DFT results

BaPbSe₂ (R3̄m) by HSE12 => calculated band gap 2.49 eV
TiAlCu₂ (P4/nmm) by HSE06 => calculated band gap 0.00 eV
monoclinic BaBiO₃ (C2/m), (001)-plane biaxial strain: +2%, cell clamped out of plane by HSE06 => calculated band gap 0.65 eV
YMgAl (P6̄2m) by OFR2 => calculated band gap 0.00 eV
Y3Au2Ga (P4/mmm) by HSE12s+SOC => calculated band gap 0.00 eV
ZnSb2Se (R3m) by LDA (remark: doubtful: the gap is so narrow that the bands may be crossed or inverted) => calculated band gap 0.06 eV
GaAl₃As₂BiSb (Cm) by r²SCAN => calculated band gap 0.45 eV
AgZr₄InC₂ (P6̄m2) by HSEsol => calculated band gap 0.00 eV
YPd₃P (I4mm) by HSEsol+SOC => calculated band gap 0.00 eV
ZrPt₂Cu (I4/mmm) by vdW-DF3-opt2 => calculated band gap 0.00 eV
Cs₂Y₂MgCdSe₆ (Amm2), same cell size and shape as Cs₂Y₂MgZnSe₆ by r2SCAN0 => calculated band gap 4.25 eV
CaMgRh2O2 (Fmmm) by HISS => calculated band gap 0.00 eV
Na₂ZnSnSeS₃ (Cm) by B1WC => calculated band gap 2.07 eV
LaCu2Zn2 (I4/mmm), +1% biaxial strain in the (110) plane by r2SCAN+D3(BJ) => calculated band gap 0.00 eV
Ti₂CoAl₈ (P4/mmm) by HSE06 => calculated band gap 0.00 eV
Mn₃Ge (I4/mmm), biaxial ε∥ = +1%, (100) plane by LDA (remark: not the ground state) => calculated band gap 0.00 eV; vs observed: unstrained Mn3Ge (phase not stated): band gap 0 eV (a metal, no gap)